DFT results

| crystal | space group | case | theory | remark | result | experimental value |
|---|---|---|---|---|---|---|
| SnGeSe2 | Pmc21 | +2% uniaxial strain along [100], other dimensions held | DFT-LDA | - | hole effective mass (harmonic mean over directions) 0.361 m_e | - |
| Ga3AlN2P2 | P3m1, #156 | - | PET-OMat-S (machine-learned potential) | - | G_Hill 54.60 GPa; Hill-averaged Young's modulus 138.1 GPa; C11 165.9 GPa; C12 55.86 GPa; C13 52.18 GPa; C33 237.5 GPa | - |
| VS2 | - | 2D sheet, lattice fixed to that of NbS2 | DFT (r2SCAN) | - | ionization energy 6.33 eV | - |
| Tb6Mn23P | Fm-3m, #225 | - | DFT (PBE) | - | lattice parameter a 12.33 Å | - |
| CsLuTi2O6 | Amm2 | at 6 GPa | DFT (r2SCAN) | - | calculated bandgap energy 2.62 eV | - |
| ordered Al0.75Ga0.25P | P-43m, #215 | uniaxial strain ε = +0.75% along [001] | GFN1-xTB (tight binding) | - | volume 21.8 Å³/atom | - |
| Ti3Rh5 | Pbam, #55 | - | DFT-LDA | - | calculated bandgap energy 0.00 eV | - |
| HfZrGe2O8 | I-4, #82 | - | DFT (PBE) | doubtful | hole effective mass (harmonic mean over directions) 1.481 m_e | - |
| zinc-blende AlP | F-43m, #216 | - | DFT-LDA | - | calculated direct gap Eg,dir 3.048 eV | smallest direct gap = 3.62 eV (zincblende, 298 K) |
| ordered Nb0.5Ta0.5C | P4/mmm, #123 | - | DFT (r2SCAN) | - | formation enthalpy -0.71 eV atom⁻¹ | - |
| W3SO12 | Pmmm | - | DFT (PBEsol) | doubtful: it includes the strain energy of another functional's geometry | formation enthalpy -1.64 eV atom⁻¹ | - |
| TiW2NbS8 | P3m1, #156 | ε_biax = +2% in the (0001) plane | PBE+D3(BJ) | - | strain perpendicular to the (0001) plane -0.655 % | - |
| Li2CoTiO4 | P-1, #2 | - | DFT (PBE) | - | highest spin moment of any atom 2.415 Bohr magnetons; total energy with respect to the C2/m-ordered phase 7.531 meV/atom | - |
| AgCu4In | P-6m2, #187 | - | MACE-MPA-0 (machine-learned potential) | - | lowest zone-centre optic mode frequency (negative when imaginary) -70.20 cm-1 | - |
| Sr3Zr2SnO9 | P4/mmm, #123 | lattice fixed to that of Sr3Ti2SnO9 | DFT (r2SCAN) | - | ⟨dNN⟩ 2.139 Å; mean distance between the zirconium site and the 6 closest atoms 1.990 Å | - |
| Ba2TiSnO6 | Fm-3m, #225 | at a pressure of 2 GPa | optB88-vdW | - | volume 13.7 Å³/atom | - |
| TiO2 | P3221, #154 | lattice fixed to that of SnO2 | DFT (PBEsol) | without LO-TO splitting | highest phonon wavenumber at q = 0 (without LO–TO splitting) 935 cm-1 | unstrained TiO2 (rutile, P42/mnm): highest zone-centre phonon = 826 cm⁻¹ (B2g, highest Raman-active mode) |
| Mg6PAs3 | R-3m | - | HSE03 | - | calculated direct gap Eg,dir 1.298 eV | - |
| Hg3S2Se | P3m1, #156 | - | Stillinger-Weber (force field) | without LO-TO splitting | highest phonon wavenumber at q = 0 (without LO–TO splitting) 343 cm-1 | - |
| Ca3FeBSi2 | C2/m | - | DFT (PBE) | - | highest spin moment of any atom 1.480 Bohr magnetons | - |
| Sr2ZrRuO6 | I4/m, #87 | - | DFT-LDA | - | magnetic moment per atom 0.19 μ_B/atom | - |
| HfGeSiN4 | Cm, #8 | ε_biax = +2.4% in the (001) plane | DFT (PBE) | - | maximum first-shell bond length around hafnium 2.276 Å; strain perpendicular to the (001) plane -2.191 % | - |
| Heusler Co2FeIn | Fm-3m | - | DFT-LDA | doubtful | near-Fermi-level density of states (DOS, window half-width ≈ 0.2 eV) 0.400 states/eV per atom; near-EF spin polarization 9.64 % | - |
| PtTa4C4Sn | P3m1, #156 | - | MACE-MPA-0 (machine-learned potential) | - | lowest zone-centre optic mode frequency (negative when imaginary) 28.71 cm-1 | - |